Simulation summary

| crystal | symmetry | case | lab value | method | remark | electron-phonon resistivity at 300 K [μΩ·cm] |
|---|---|---|---|---|---|---|
| Zr3AuZn2 | P4mm | - | - | r²SCAN | - | 59.9 |
| V4WRu | P4/mmm | - | - | GGA-PBEsol | - | 7.1 |
| TaRh4Al5 | P4/mmm | - | - | r²SCAN | - | 13.3 |
| HfIrAu2 | P4/mmm | - | - | r²SCAN | - | 36.4 |
| CaF2-type nickel disilicide | - | -1.5% biaxial strain in the (110) plane | unstrained NiSi2 (Fm-3m): resistivity = 50 μΩ cm (approximate) | r²SCAN | - | 11.4 |
| LaAuGe2 | R-3m | - | - | r²SCAN | - | 28.7 |
| ScTiSnN | P-6m2 | - | - | r²SCAN | - | 27.7 |
| SrGa3 | R-3m | - | - | GGA-PBEsol | - | 35.4 |
| ScHfZnGa | P4mm | - | - | r²SCAN | - | 35.1 |
| Y2Ir2Ag | Immm | - | - | GGA-PBEsol | - | 28.3 |
| Ti2MoAu | Fm-3m | - | - | r²SCAN | - | 24.2 |
| Ti2Re | P-3m1 | - | - | r²SCAN | - | 21.7 |
| SrRhZn | P4/nmm | - | - | r²SCAN | - | 17.5 |
| Mo5Al | Cmmm | - | - | r²SCAN | - | 32.8 |
| TaTiSi2 | Pmn21 | - | - | r²SCAN | - | 29.8 |
| Ta2Nb3VC3 | P3m1 | - | - | r²SCAN | - | 27.2 |
| CaIrGaZn | R3m | - | - | GGA-PBEsol | - | 30.6 |
| AgCuAl4 | R-3m | on the lattice of RuCuAl4 | - | GGA-PBEsol | - | 5.3 |
| beta-tin | - | +2.4% biaxial strain in the (100) plane | unstrained Sn (I41/amd): resistivity = 11.5 μΩ cm (293 K, bulk) | GGA-PBEsol | - | 11.3 |
| CaAu2Ge2 | I4/mmm | on the lattice of CaPd2Ge2 | - | GGA-PBEsol | - | 15.4 |
| CaF2-type cobalt disilicide | - | -1% biaxial strain in the (111) plane | unstrained CoSi2 (Fm-3m): resistivity = 17.25 μΩ cm | r²SCAN | - | 8.7 |
| HfTa2Ge2Si4 | C222 | - | - | r²SCAN | - | 16.4 |
| 4H-Au | P63/mmc | started as P63/mmc | Au (Fm-3m): resistivity = 2.4 μΩ cm (300 K) | GGA-PBEsol | - | 2.7 |
| Zr4RuAlN2 | P-6m2 | - | - | r²SCAN | - | 56.1 |
| Ti6BSb2 | P-62m | - | - | GGA-PBEsol | doubtful | 54.8 |
| LaCuGe2 | R-3m | - | - | r²SCAN | - | 49.5 |
| LaCuAl3 | I4mm | on the lattice of LaAuAl3 | - | GGA-PBEsol | - | 15.9 |
| CaCu2C2 | Fddd | on the lattice of CaRu2C2 | - | r²SCAN | - | 61.6 |
| Ti4CSb2N | P-3m1 | - | - | r²SCAN | - | 23.5 |
| HfTa2TiN2 | Pm | - | - | GGA-PBEsol | - | 33.4 |
| WCo | P4/mmm | - | - | GGA-PBEsol | - | 7.4 |
| HfTiGa2 | P4/mmm | - | - | GGA-PBEsol | - | 18.6 |